Calculated properties

* InAl3B2N6 in P3m1: PBE lattice constant a 3.040 angstrom, c lattice constant 14.94 angstrom, D_calc 4.185 g/cm3, mean distance to the closest neighbouring atom 1.757 angstrom
* Ga5InP2As4 in R3: MACE-MPA-0 (machine-learned potential) Hill-averaged shear modulus G_H 32.09 GPa, E_Hill 82.80 GPa, c11 111.2 GPa, c12 50.26 GPa, c13 32.85 GPa, c33 137.4 GPa
* Zr2SSe3 in P3m1: HSE06 computed VBM–CBM gap 0.93 eV
* InGaPAs in R3m, [0001] axis strained uniaxially by +0.75%: GFN1-xTB (tight binding) softest optical mode frequency at q = 0 (negative if unstable) 36.00 cm^-1
* CoPd2Au2Cu intermetallic in Pm, (001) biaxial strain, ε = -1%: PBE spin polarization ratio near the Fermi energy -57.52 %, maximum local spin moment 1.953 μB, strain energy per atom 2.644 meV atom⁻¹, half-trace of the in-plane stress tensor (compression negative) -2.718 GPa
* ordered Cd0.25Zn0.75S in P-43m: PBEsol softest optical mode frequency at q = 0 (negative if unstable) 68.07 cm^-1, mean clamped-ion dielectric constant 6.173, zero-frequency electronic refractive index (directional average) 2.485, birefringence Δn (n_e − n_o) 0.000
* Bi2Sb2SeTe5 in Cm: r2SCAN+D3(BJ) (remark: doubtful: the gap is so narrow that the bands may be inverted) directionally averaged hole effective mass (harmonic mean) 0.055 m_0
* Li2Pd3SeO8 in R-3m: PBE+rVV10L DOS within ~0.4 eV of E_F 0.472 states/eV per atom
* CrMn2Ni3P3 (chromium manganese nickel phosphide) in Amm2, (010) biaxial strain, ε = -2%: PET-OMat-S (machine-learned potential) strain energy per atom 7.256 meV atom⁻¹, half-trace of the in-plane stress tensor (compression negative) -5.192 GPa
* W2Mo intermetallic in Fmmm: r2SCAN (remark: without LO-TO splitting) highest optical phonon frequency at Γ 231 cm^-1
* W2IrAg intermetallic in Pmm2: PBEsol DOS within ~0.2 eV of E_F 0.676 states/eV per atom, average band velocity magnitude at E_F 3.829 10⁵ m/s
* Ti2CrN3 (titanium chromium nitride) in C2/m, shear strain of +1.5% between the [010] and [001] directions: PET-OMat-S (machine-learned potential) strain energy per atom 0.687 meV atom⁻¹, tangential stress 1.745 GPa